NpSbTe (space group P4/nmm, No. 129), neutral Np-site vacancy (VNp), 24-atom cell, from the pure elements | SevenNet-0 (machine-learned potential) | E_form 2.11 eV
ZnAl2Se4 (space group P-42m, No. 111), neutral Al-site vacancy (VAl), 56-atom cell, from the pure elements | MACE-MPA-0 (machine-learned potential) | E_form 3.88 eV
BaZnS2O8 (space group P-3, No. 147), neutral S-site vacancy (VS), 36-atom cell, from the pure elements | vdW-DF-C09 | E_form 12.43 eV
RhPt5In2 (space group Pbam), neutral Pt vacancy (site 3 of 3), 32-atom cell, from the pure elements | SCAN (remark: doubtful: it includes the strain energy of another functional's geometry) | E_form 1.38 eV
ordered Sn0.1875Ge0.6875Si0.125 (space group P3m1, No. 156), neutral Sn-site vacancy (VSn) (site 2 of 3), 48-atom cell, from the pure elements | MS-PBEl (remark: doubtful: it includes the strain energy of another functional's geometry) | E_form 1.69 eV
Mg3CdZn3O7 (space group Cm, No. 8), neutral Mg-site vacancy (VMg) (site 3 of 3), 28-atom cell, from the pure elements | hybrid DFT (HSE06) (remark: doubtful: it includes the strain energy of another functional's geometry) | E_form 9.08 eV
OsLa6I10 (space group P-1, #2), neutral osmium on the iodine site (site 4 of 5), pure-element reservoirs, 34-atom supercell | r2SCAN+D3(BJ)-ATM (remark: doubtful: it includes the strain energy of another functional's geometry) | E_form 5.48 eV
NbMoN (space group P4/nmm, No. 129), neutral Mo-site vacancy (VMo), 24-atom cell, from the pure elements | DFT (LDA) (remark: doubtful: it includes the strain energy of another functional's geometry) | E_form 3.73 eV
SnGe5 (space group P3m1, No. 156), neutral Sn-on-Ge antisite defect (SnGe) (site 5 of 10), 48-atom cell, Sn-rich | mBEEF (remark: doubtful: it includes the strain energy of another functional's geometry) | E_form 0.22 eV
Zr6AuGa (space group Pm-3), neutral Zr-on-Au antisite, 32-atom cell, from the pure elements | hybrid DFT (HSE06) (remark: doubtful: it includes the strain energy of another functional's geometry) | E_form 2.86 eV
Fe12CoGe3 (space group Pm-3m, No. 221), neutral Co-on-Ge antisite defect (CoGe), 32-atom cell, from the pure elements | DFT (PBEsol) | E_form 0.49 eV
Hf3TaS4Se4 (space group Cm, No. 8), neutral Se-site vacancy (VSe) (site 1 of 4), 24-atom cell, from the pure elements | r2SCAN+D3(BJ) | E_form 3.98 eV
Mg6ZnGa (space group C2/m, No. 12), neutral C interstitial (C(i)), 32-atom cell, from the pure elements | hybrid DFT (HSE06) (remark: doubtful: it includes the strain energy of another functional's geometry) | E_form 0.84 eV
ordered BaZr0.5Ti0.5O3 (space group Fm-3m, No. 225), neutral Cu interstitial (Cu(i)), 30-atom cell, from the pure elements | GAM (remark: doubtful: it includes the strain energy of another functional's geometry) | E_form 5.42 eV
Ti2PtNiCu2Al2 (space group P-4m2, No. 115), neutral Al-on-Ni antisite defect (AlNi), 32-atom cell, from the pure elements | SevenNet-0 (machine-learned potential) | E_form 0.58 eV
MoNiAu2 (space group P4mm, No. 99), neutral Mo-on-Ni antisite defect (MoNi), 32-atom cell, from the pure elements | PET-OMat-S (machine-learned potential) | E_form 0.63 eV
Ge4Si9C (space group Cm, No. 8), neutral Ge-site vacancy (VGe) (next to 1 Ge and 3 Si), 28-atom cell, from the pure elements | mBEEF (remark: doubtful: it includes the strain energy of another functional's geometry) | E_form 3.10 eV
HfMoGa6 (space group P4/mmm, No. 123), neutral Mo-site vacancy (VMo), 32-atom cell, from the pure elements | PET-MAD-S 1.6 (machine-learned potential) | E_form 0.20 eV
LiTiIrSi (space group F-43m, No. 216), neutral Si-site vacancy (VSi), 64-atom cell, from the pure elements | hybrid DFT (HSE06) (remark: doubtful: it includes the strain energy of another functional's geometry) | E_form 5.36 eV
PtPdSi (space group Pnma, No. 62), neutral Pd-site vacancy (VPd), 24-atom cell, from the pure elements | DFT (PBEsol) | E_form 1.52 eV
K3CuC4N4 (space group R3c, No. 161), neutral N-site vacancy (VN) (site 1 of 2), 24-atom cell, from the pure elements | hybrid DFT (HSE06) | E_form 5.63 eV
ordered Cd0.75Zn0.25S0.25Te0.75 (space group Amm2, No. 38), neutral Zn-on-S antisite defect (ZnS), 32-atom cell, from the pure elements | r2SCAN+rVV10 | E_form 3.54 eV
Au2In2BiSb (space group P-4m2, No. 115), neutral In-site vacancy (VIn) (site 1 of 2), 24-atom cell, from the pure elements | SCAN+rVV10 | E_form 1.09 eV
ordered In0.5Ga0.25Al0.25P (space group Pc, No. 7), neutral In-on-P antisite defect (InP) (next to 1 Al, 2 Ga and 1 In), 32-atom cell, from the pure elements | hybrid DFT (HSE06) | E_form 3.09 eV